Computed values

formula	case	theory	remark	result
Ru(0001), with a quarter layer of O in hcp hollows (2×2)	MoCl5 adsorbed on a full inhibitor layer of (dimethylamino)trimethylsilane (bound by SiMe3(NMe2) → SiC3H9* + C2H6N*; 1.1 per nm²), less one molecule per cell,, 1.76 nm² cell	r2SCAN+rVV10	not checked against measurements	molecular adsorption energy (negative if bound) -4.69 eV
amorphous SiO2 film surface with an areal OH density of 4.1/nm²	MoCl5 adsorbed on a full inhibitor layer of benzoic acid (bound by PhCOOH + OH* → C7H5O2* + H2O; 3.4 per nm²), supercell area of 1.45 nm²	transition-state theory on HSE06-D3(BJ)//r2SCAN+rVV10	not checked against measurements; one patch of a glass that a learned potential made; the slab has a lower form; with estimated vibrations	activation energy of non-dissociative desorption at 400 °C (Arrhenius) 0.69 eV; log10 of the first-order rate constant for molecular desorption in s⁻¹ at 250 °C 9.8; log10 of the first-order rate constant for molecular desorption in s⁻¹ at 400 °C 11.4; log10 of the first-order rate constant for molecular desorption in s⁻¹ at 550 °C 12.3
bare Cu(111) versus methylated amorphous SiO2 (SiOCH model) with 2.8 Si-CH3 per nm² and 1.4 OH per nm²	initial uptake of tetraisopropoxohafnium with no inhibitor, p_precursor = 10 Pa	transition-state theory on rev-vdW-DF2//r2SCAN+rVV10 (no better than guessing on published processes)	this method missed its lab check on sticking probabilities; first steps on ideal surfaces, not a film's selectivity; one patch of a glass that a learned potential made; the limits are for a further step that takes 1 s or no time; the slab may have a lower form; this approach missed its lab check on selectivity; uptake on Cu(111) may be too high	lower estimate of log10 of the relative uptake rate, Cu(111) vs. SiOCH, at T = 150 °C -1.2; lower estimate of log10 of the relative uptake rate, Cu(111) vs. SiOCH, at T = 250 °C -2.3; lower estimate of log10 of the relative uptake rate, Cu(111) vs. SiOCH, at T = 350 °C -2.2
clean W(110) surface	bis(acetylacetonato)dioxomolybdenum adsorbed on a full inhibitor layer of (dimethylamino)trimethylsilane (bound by SiMe3(NMe2) → SiC5H14N* + ½ H2; 2.0 per nm²), less one molecule per cell,, supercell area 1.48 nm², p_gas = 10 Pa	transition-state theory on r2SCAN+rVV10	not checked against measurements; with estimated vibrations	log10(θ) at adsorption-desorption equilibrium for the intact molecule, 250 °C, reactions ignored 0.0
amorphous HfO2 film surface with an areal OH density of 6.7/nm²	reaction [C5H7O2]* + Hf(MeCp)2Me2 → Me* + [C5H7O2]Hf(MeCp)2Me* (Hf(MeCp)2Me2 = dimethylbis(methylcyclopentadienyl)hafnium) at a full inhibitor layer of acetylacetone (enol) (bound by Hacac + OH* → C5H7O2* + H2O; 3.3 per nm²), supercell area 1.19 nm², p_gas = 10 Pa	transition-state theory on ωB97M-V//r2SCAN+rVV10	not checked against measurements; from a constrained structure, not a true saddle; one patch of a glass that a learned potential made; with estimated vibrations	Arrhenius activation energy at 250 °C, relative to the adsorbed state 2.82 eV; decadic logarithm of the rate coefficient in s⁻¹ for reaction out of the adsorbed state at 250 °C -15.8; log10 γ (γ = reaction probability per collision) at 250 °C -27.3
β-Si3N4(0001) (surface groups per nm²: 6.0 Si-H, 6.0 NH)	reaction Si-H* + Ru(EtCp)2 → Si-Ru(EtCp)* + EtCpH (Ru(EtCp)2 = bis(ethylcyclopentadienyl)ruthenium), supercell area of 1.50 nm²	optB88-vdW//r2SCAN+rVV10	not checked against measurements	ΔEr for forming the adsorbed products from the non-interacting reactants 1.14 eV; overall energy change of reaction from isolated reactants to isolated products 1.71 eV; by-product desorption energy 0.57 eV
disordered RuO2 on Ru(0001) with an OH density of 3.8 nm⁻² (ruthenium native-oxide model)	reaction [C4H9S]* + HfCl4 → Cl* + [C4H9S]HfCl3 at a full inhibitor layer of butanethiol (bound by BuSH + OH* → C4H9S* + H2O; 3.8 per nm²), less one molecule per cell,, supercell area of 1.57 nm²	r2SCAN+rVV10	not checked against measurements; from a constrained structure, not a true saddle; its electronic state is in doubt; one patch of a glass that a learned potential made; the reference layer relaxed to a lower form	energy of the transition state with respect to the separated reactants -1.01 eV; reaction barrier from the adsorbed state 0.75 eV
Si-OH/Ge-H-terminated Si0.5Ge0.5(100), every dimer having OH on its Si and H on its Ge, on alternate sides of the row	reaction O-H* + HfCl4 → O-HfCl3* + HCl, supercell area 1.22 nm², p_gas = 10 Pa	transition-state theory on ωB97M-V//r2SCAN+rVV10	r2SCAN+rVV10 missed its lab check on sticking probabilities; one random arrangement of the alloy	Arrhenius activation energy at 250 °C, relative to the adsorbed state 0.78 eV; decadic logarithm of the rate coefficient in s⁻¹ for reaction out of the adsorbed state at 250 °C 5.3; log10 kr (reverse reaction, kr in s⁻¹) at 250 °C 8.7; log10 γ (γ = reaction probability per collision) at 250 °C -0.2
TiN (100), bare	Mo(CO)6 adsorbed on a full inhibitor layer of methanesulfonic acid (bound by MeSO3H → CH3SO3* + ½ H2; 5.6 per nm²), supercell area of 1.78 nm²	rev-vdW-DF2//r2SCAN+rVV10	not checked against measurements	molecular adsorption energy (negative if bound) -0.29 eV
wurtzite CoO(0001) with 5.7 bridging OH per nm² (a model of cobalt's native oxide)	reaction MoO2Cl2 → MoO2Cl* + Cl* at a full inhibitor layer of acetylacetone (enol) (bound by Hacac + OH* → C5H7O2* + H2O; 2.8 per nm²), 1.40 nm² cell, gas at 10 Pa	transition-state theory on r2SCAN+rVV10	not checked against measurements; a lower path may exist; from a constrained structure, not a true saddle; its electronic state is in doubt; the product can fall back, so it assumes a further step that takes 1 s; the top may be a constrained point on the way into the layer; with estimated vibrations	log10 of the site-normalised net rate (s⁻¹) at 400 °C, parallel reactions not considered -1.4; log10 of the site-normalised net rate (s⁻¹) at 550 °C, parallel reactions not considered -0.9
bare Cu(100)	reaction Hf(NMe2)4 → C8H23HfN4* + H* (by C-H scission; Hf(NMe2)4 = tetrakis(dimethylamido)hafnium) at a full inhibitor layer of butanethiol (bound by BuSH → C4H9S* + ½ H2; 5.9 per nm²), 1.01 nm² cell, gas at 10 Pa	transition-state theory on r2SCAN+rVV10	not checked against measurements; a surface atom is drawn up, over an unknown barrier; from a constrained structure, not a true saddle; the final products' energy is unknown; with estimated vibrations	log10 of the site-normalised net rate (s⁻¹) at 150 °C, parallel reactions not considered -48.7; log10 of the site-normalised net rate (s⁻¹) at 250 °C, parallel reactions not considered -40.5; log10 of the site-normalised net rate (s⁻¹) at 350 °C, parallel reactions not considered -34.8
amorphous InGaZnO4 film surface with an areal OH density of 6.9/nm²	bis(ethylbenzene)molybdenum adsorbed, supercell area of 1.16 nm²	transition-state theory on r2SCAN+rVV10	not checked against measurements; an electron probably moves on adsorption; one patch of a glass that a learned potential made; the slab has a lower form	activation energy of non-dissociative desorption at 250 °C (Arrhenius) 1.22 eV; log10 of the prefactor of molecular desorption in s⁻¹ at 250 °C 18.2; log10 of the first-order rate constant for molecular desorption in s⁻¹ at 150 °C 3.6; log10 of the first-order rate constant for molecular desorption in s⁻¹ at 250 °C 6.4; log10 of the first-order rate constant for molecular desorption in s⁻¹ at 350 °C 8.3; log10 of the first-order rate constant for molecular desorption in s⁻¹ at 450 °C 9.6
Cl-Si(100) (2×1, singly terminated dimer atoms) relative to a-SiO2 at a surface OH coverage of 4.1 nm⁻²	initial uptake of (1-ethyl-1,4-cyclohexadiene)(ethylbenzene)ruthenium with no inhibitor, p_precursor = 10 Pa	transition-state theory on optB88-vdW//r2SCAN+rVV10 (no better than guessing on published processes)	r2SCAN+rVV10 missed its lab check on sticking probabilities; first steps on ideal surfaces, not a film's selectivity; one patch of a glass that a learned potential made; the reference surface relaxed to a lower form; the slab has a lower form; this approach missed its lab check on selectivity; uptake on Cl-terminated Si may be too low; uptake on SiO2 is rough	common logarithm of the Cl-terminated Si to SiO2 uptake-rate ratio at T = 150 °C -16.7
bare NiAl(110)	tetrakis(ethylmethylamido)hafnium adsorbed, 0.92 nm² cell	r2SCAN+rVV10	crowded by its periodic images	shortest N–Al distance between the molecule and the surface (N in the molecule, Al in the surface) 2.02 Å; shortest Hf–Al distance between the molecule and the surface (Hf in the molecule, Al in the surface) 3.13 Å; shortest Hf–Ni distance between the molecule and the surface (Hf in the molecule, Ni in the surface) 3.10 Å; percentage elongation of the most stretched Hf-N bond of the adsorbate 12 %; Q_Bader(adsorbate) -0.49 e
bare amorphous Al2O3	reaction Hf(OtBu)4 → Hf(OtBu)3* + OtBu* (Hf(OtBu)4 = tetrakis(tert-butoxo)hafnium), 1.11 nm² cell, gas at 10 Pa	transition-state theory on optB88-vdW//r2SCAN+rVV10	r2SCAN+rVV10 missed its lab check on sticking probabilities; an upper limit; crowded by its periodic images; no saddle was found; one patch of a glass that a learned potential made	log10 of the site-normalised net rate (s⁻¹) at 150 °C, parallel reactions not considered 4.1; log10 of the site-normalised net rate (s⁻¹) at 250 °C, parallel reactions not considered 4.0; log10 of the site-normalised net rate (s⁻¹) at 350 °C, parallel reactions not considered 4.0; log10 of the site-normalised net rate (s⁻¹) at 450 °C, parallel reactions not considered 4.0
bare cubic TaN(100), distorted	(benzene)(1,3-cyclohexadiene)ruthenium adsorbed, supercell area of 1.54 nm²	transition-state theory on optB88-vdW//r2SCAN+rVV10	not checked against measurements; a structure isn't fully relaxed; crowded by its periodic images; its electronic state is in doubt; the adsorbed molecule has a nearly broken bond; the ideal slab's distortion is peculiar to this cell	activation energy of non-dissociative desorption at 250 °C (Arrhenius) 2.97 eV; log10 of the first-order rate constant for molecular desorption in s⁻¹ at 150 °C -15.4; log10 of the first-order rate constant for molecular desorption in s⁻¹ at 250 °C -8.6; log10 of the first-order rate constant for molecular desorption in s⁻¹ at 350 °C -4.0; log10 of the first-order rate constant for molecular desorption in s⁻¹ at 450 °C -0.7
amorphous WO3 with 4.1 OH per nm² (a model of tungsten's native oxide)	reaction O-H* + Ru(EtCp)(NC4H4) → O-Ru(NC4H4)* + EtCpH (Ru(EtCp)(NC4H4) = (ethylcyclopentadienyl)(pyrrolyl)ruthenium), 1.46 nm² cell, gas at 10 Pa	transition-state theory on HSE06-D3(BJ)//r2SCAN+rVV10	r2SCAN+rVV10 missed its lab check on sticking probabilities; a lower path may exist; one patch of a glass that a learned potential made	decadic logarithm of the rate coefficient in s⁻¹ for reaction out of the adsorbed state at 250 °C -2.2
H-capped germanium (100)-(2×1) surface, one H on each atom of the dimers	reaction B2H6 → B2H5* + H* (with further changes of bonds), supercell area 1.28 nm², p_gas = 10 Pa	transition-state theory on rev-vdW-DF2//r2SCAN+rVV10	this method missed its lab check on sticking probabilities; a lower path may exist; with estimated vibrations	decadic logarithm of the rate coefficient in s⁻¹ for reaction out of the adsorbed state at 250 °C -13.4
wurtzite-phase ZnO(0001) hydroxylated to a coverage of 5.6 bridge-bonded OH per nm²	HfCl4 adsorbed on a full inhibitor layer of (dimethylamino)trimethylsilane (bound by SiMe3(NMe2) + H* → SiC3H9* + C2H7N; 2.8 per nm²), less one molecule per cell,, supercell area of 1.44 nm²	optB88-vdW//r2SCAN+rVV10	not checked against measurements; includes a rearrangement of the surface; the polar slab has an unscreened field	molecular adsorption energy (negative if bound) -3.44 eV
bare Mo(110) versus amorphous Al2O3 with 7.2 F per nm²	initial uptake of MoCl5 with no inhibitor, precursor at 10 Pa	transition-state theory on rev-vdW-DF2//r2SCAN+rVV10 (no better than guessing on published processes)	this method missed its lab check on sticking probabilities; first steps on ideal surfaces, not a film's selectivity; one patch of a glass that a learned potential made; the limits are for a further step that takes 1 s or no time; the slab has a lower form; this approach missed its lab check on selectivity; uptake on Mo(110) may be too high; uptake on fluorinated Al2O3 may be too low	lower limit of the decadic logarithm of the Mo(110)/fluorinated Al2O3 uptake rate ratio at 250 °C 0.0; lower limit of the decadic logarithm of the Mo(110)/fluorinated Al2O3 uptake rate ratio at 400 °C 0.0; lower limit of the decadic logarithm of the Mo(110)/fluorinated Al2O3 uptake rate ratio at 550 °C 0.2; upper bound on log10 of the ratio of the uptake rate on Mo(110) to that on fluorinated Al2O3 at 250 °C 11.2; upper bound on log10 of the ratio of the uptake rate on Mo(110) to that on fluorinated Al2O3 at 400 °C 12.8; upper bound on log10 of the ratio of the uptake rate on Mo(110) to that on fluorinated Al2O3 at 550 °C 13.9
clean Co(0001) surface	reaction [C4H7O]* + Ru(tmm)(CO)3 → [C4H7O]Ru(tmm)(CO)2* + CO (Ru(tmm)(CO)3 = tricarbonyl(trimethylenemethane)ruthenium) at a full inhibitor layer of butanal (bound by butanal → C4H7O* + ½ H2; 6.1 per nm²), less one molecule per cell,, supercell area 1.47 nm², p_gas = 10 Pa	transition-state theory on optB88-vdW//r2SCAN+rVV10	not checked against measurements; a structure isn't fully relaxed; from a constrained structure, not a true saddle; the reference layer relaxed to a lower form; with estimated vibrations	decadic logarithm of the rate coefficient in s⁻¹ for reaction out of the adsorbed state at 250 °C -23.6
clean Mo(110) surface	reaction [C5H13O2Si]* + Mo(CO)6 → [C5H13O2Si]Mo(CO)5* + CO at a full inhibitor layer of trimethoxy(propyl)silane (bound by Si(nPr)(OMe)3 → SiC5H13O2* + CH2O* + ½ H2; 2.0 per nm²), supercell area 1.54 nm², p_gas = 10 Pa	transition-state theory on r2SCAN+rVV10	not checked against measurements; with estimated vibrations	log10 of the pre-exponential of the product desorption step in s⁻¹ at 250 °C 19.0; log10[k_des(product) (s⁻¹)] at 250 °C -1.7
hydroxylated monoclinic ZrO2(-111), with 4.5 bridging OH per nm², carrying the product of O-H* + Ru(EtCp)(dmpd) → O-Ru(EtCp)* + Hdmpd	reaction Ru(EtCp)* + H2 → RuH* + EtCpH, 1.33 nm² cell	ωB97M-V//r2SCAN+rVV10	not checked against measurements	overall energy change of reaction from isolated reactants to isolated products 2.96 eV
silicon (100)-(2×1) surface in which every dimer carries one NH2 group and one hydrogen atom (NH2 always on the same side of the row)	reaction Si-H* + Ru(tmm)(CO)3 → Si-Ru(CO)3(tmm·H)* (Ru(tmm)(CO)3 = tricarbonyl(trimethylenemethane)ruthenium), supercell area of 1.18 nm²	rev-vdW-DF2//r2SCAN+rVV10	not checked against measurements	ΔEr for forming the adsorbed products from the non-interacting reactants -0.43 eV
bare CoSi2(111), ending in a Si-Co-Si trilayer	reaction MoF6 → MoF5* + F*, 1.10 nm² cell	r2SCAN+rVV10	this method missed its lab check on barriers; a higher saddle may lie on the way; a lower path may exist; a structure isn't fully relaxed; other bonds change too; the saddle covers only part of the step; the saddle may be that of another motion	energy of the transition state with respect to the separated reactants -2.24 eV